Within r2SCAN meta-GGA, AgCoSe₂ (P2₁/m) is found to have a 4d-projected electron count per Ag site in the occupied bands of 9.8, a mean energy of the filled silver 4d states measured from the Fermi level of -4.51 eV, a 3d-projected electron count per Co site in the occupied bands of 7.7, a mean energy of the filled cobalt 3d states measured from the Fermi level of -1.98 eV, a 4p-projected electron count per Se site in the occupied bands of 4.5 and a mean energy of the filled selenium 4p states measured from the Fermi level of -3.84 eV.
Mo₂CrB₂ (Immm) was studied in r2SCAN meta-GGA, where its ρ × λ (worst axis) equals 11.6 ×10⁻¹⁶ Ω m² and its degree of spin polarization of the current equals -3 %.
Ba2Au4Ga3Al (P-4m2) was studied in r2SCAN meta-GGA, where its Ba 5d partial density of states at the Fermi level per eV per Ba atom equals 0.63, its Au 5d partial density of states at the Fermi level per eV per Au atom equals 0.095, its Ga 4s partial density of states at the Fermi level per eV per Ga atom equals 0.041, its Ga 4p partial density of states at the Fermi level per eV per Ga atom equals 0.75 and its Al 3p partial density of states at the Fermi level per eV per Al atom equals 0.61.
Sc3Zr2N4 (R-3m) was studied in r2SCAN meta-GGA, where its Sc 3d partial density of states at the Fermi level per eV per Sc atom equals 0.51, its Zr 4d partial density of states at the Fermi level per eV per Zr atom equals 0.48 and its N 2p partial density of states at the Fermi level per eV per N atom equals 0.067.
Within r2SCAN meta-GGA, BaAg₂CuV₂O₈ (P1̄) is found to have an electron effective mass for density of states calculations of 15 m₀, a 300 K effective density of conduction-band states N_C of 1.4e+21 cm⁻³, an energy difference from the first conduction band to the next with the same spin of 0.18 eV, an effective mass of a hole (m*_h) of 17 m₀, a hole DOS effective mass of 12 m₀ and a VB effective density of states at 300 K of 1.1e+21 cm⁻³.
Within r2SCAN meta-GGA, Ni₃Rh₂ (R3̄m) is found to have a formation energy of 0.0 eV per atom.
Ca₂ZrIr₄Ga₃ (P4̄m2) was studied in r2SCAN meta-GGA, where its 4d-projected electron count per Zr site in the occupied bands equals 2.9, its mean energy of the filled zirconium 4d states measured from the Fermi level equals -2.80 eV, its 5d-projected electron count per Ir site in the occupied bands equals 8.2, its mean energy of the filled iridium 5d states measured from the Fermi level equals -2.45 eV, its 4s-projected electron count per Ga site in the occupied bands equals 1.3 and its mean energy of the filled gallium 4s states measured from the Fermi level equals -6.93 eV.
Within r2SCAN meta-GGA, YMgCo₂Ge₂ (P3̄m1) is found to have a real dielectric function ε_1(633 nm) of -1.3 and an ε″(633 nm) of 12.
Within r2SCAN meta-GGA, cubic double perovskite Ba₂ScOsO₆ is found to have a maximum integrated spin magnetization within an atomic sphere of 1.31 μ_B.
Al4CO4 (Cmc21) was studied in r2SCAN shifted to the HSE06 gap, where its long-wavelength refractive index equals 1.75, its electronic part of the relative permittivity (ε_el) equals 3.06, its index of refraction at 589 nm equals 1.77, its long-wavelength birefringence equals 0.019, its birefringence value (Δn) at λ = 589 nm equals 0.020 and its ν_d equals 42. When Al4CO4 (orthorhombic) is measured, the refractive index is 1.985 (at 589 nm, least principal value).
Within r2SCAN meta-GGA, MgNi₂Ga₅ (Immm) is found to have an interband ε_2 at 0.5 eV of 72, an interband ε_2 at 0.75 eV of 50, an interband ε_2 at 1 eV of 40, an interband ε_2 at 1.25 eV of 40, an interband ε_2 at 1.5 eV of 29 and an interband ε_2 at 2 eV of 25.
Within r2SCAN meta-GGA, BaLaB₁₂ (Fm3̄m) is found to have a 2p-projected electron count per B site in the occupied bands of 2.5 and a mean energy of the filled boron 2p states measured from the Fermi level of -5.27 eV.
Ag₂CdPuO₆ (R3̄) was studied in r2SCAN meta-GGA, where its net magnetic moment μ equals 0.2 Bohr magnetons per atom.
Ca₂Pd₅Cu₂Ge (P4/mbm) was studied in r2SCAN meta-GGA, where its abs(C_Q) for Cu equals 29.3 MHz and its maximum copper nuclear quadrupole resonance (NQR) frequency equals 15.6 MHz.
Within r2SCAN meta-GGA, Pd5Au6 (Cmmm) is found to have a first-neighbor distance r(Pd–Au) of 2.68 angstrom.
Within r2SCAN meta-GGA, Sc₃Ag₃Ge₂Si (P6̄2m) (remark: metallic, and in good metals electrons carry most of the heat) is found to have a ratio of bulk modulus to shear modulus of 1.63, a P-wave velocity V_P of 5.44 km/s, a speed of sound (transverse waves) of 3.16 km/s, a mean sound velocity v_m of 3.50 km/s, a Debye temperature (Θ_D) of 397 K and a theoretical minimum κ_L of 0.95 W m⁻¹ K⁻¹.
Na₃YSc₂Te₆ (C2/m) was studied in r2SCAN+rVV10, where its mean atomic volume equals 29 A^3/atom.
Ba2LuCu3O6 (P4/mmm) was studied in r2SCAN shifted to the HSE06 gap, where its n_o(589 nm) equals 2.44 and its index of refraction along c at a wavelength of 589 nm equals 2.01.
Li2PdTeO6 (R3) was studied in r2SCAN meta-GGA, where its mean atomic volume equals 11 A^3/atom.
K2Au2SnS4 (P-1) was studied in r2SCAN+rVV10, where its CBM effective mass equals 0.52 m₀.
Within r2SCAN meta-GGA, Mg2GaSi (P21/m) is found to have a free-carrier plasma energy without interband screening of 4.99 eV, a lowest principal unscreened plasma frequency of 3.98 eV, a ħω of the lowest plasmon of 14.12 eV, a solar absorptance α_s (opaque) of 47 %, a T_lum (film thickness 10 nm) of 15 % and a hyperbolic spectral bandwidth Δ(ħω) of 0.07 eV.
PrSbO₄ (P2₁/c) was studied in r2SCAN meta-GGA, where its electron effective mass for density of states calculations equals 0.48 m₀, its 300 K effective density of conduction-band states N_C equals 8.2e+18 cm⁻³, its energy offset of the second conduction band from the first equals 0.83 eV, its effective mass of a hole (m*_h) equals 4.7 m₀, its hole DOS effective mass equals 8.6 m₀ and its VB effective density of states at 300 K equals 6.3e+20 cm⁻³.
Within r2SCAN meta-GGA, Y₆Fe₂Ga (Immm) is found to have a K_0 of 54 GPa.
Within r2SCAN+U, Cr₂P₂O₇ (chromium(II) diphosphate) (C2/m) is found to have a K_0 of 97 GPa.